Calculated properties

With HSE06, we obtain for orthorhombic MgCr2O5 (Cmcm, #63) (using the MgV2O5 cell parameters) a calculated band gap Eg of 0.00 eV.

With HSE06, we obtain for orthorhombic CSi7 (Pmm2, #25) a calculated band gap Eg of 0.00 eV.

Calculations on tetragonal Y2SiSe (P4/mmm, #123) with HSEsol yield a calculated band gap Eg of 0.00 eV.

Calculations on monoclinic NiTe5 (P2/m, #10) with HISS yield a calculated band gap Eg of 0.00 eV.

With PBEsol, we obtain for tetragonal Y3CuNi2 (P4/mmm, #123) a calculated band gap Eg of 0.00 eV.

With LDA, we obtain for trigonal SiC (carborundum) (P3m1, #156) ((11-20) in-plane biaxial strain of +3%) a calculated band gap Eg of 1.41 eV. Experimentally, unstrained SiC (hexagonal, P63mc) has a band gap of 3.0 eV (300 K).

With PBEsol, we obtain for MgPbSe2 (P-3m1) a calculated band gap Eg of 0.53 eV.

With LDA, we obtain for ZnSiN2 (R3m) a calculated band gap Eg of 0.91 eV.

Calculations on InScO3 (R3c) with GW (G0W0@r2SCAN) yield a calculated band gap Eg of 4.50 eV.

Calculations on hexagonal Ba2Ag8ZnHg (P-6m2, #187) with HSE06 yield a calculated band gap Eg of 0.00 eV.

With M11, we obtain for monoclinic GaAl3As2PSb (Pm, #6) ((001) in-plane biaxial strain of -1%) a calculated band gap Eg of 4.99 eV.

With BEEF-vdW, we obtain for trigonal HfTi2GeC4 (P3m1, #156) a calculated band gap Eg of 0.84 eV.

Calculations on tetragonal BaRhGa (P4/nmm, #129) with PBEsol+SOC yield a calculated band gap Eg of 0.00 eV.

Calculations on hexagonal Zr4SeS (P-6m2, #187) with HSE03 yield a calculated band gap Eg of 0.00 eV.

With MGGAC, we obtain for orthorhombic Sr2Ru4Ge2AsP (Amm2, #38) ((100) in-plane biaxial strain of -1%) a calculated band gap Eg of 0.00 eV.

Calculations on orthorhombic KC (Immm, #71) with MS1 yield a calculated band gap Eg of 3.91 eV.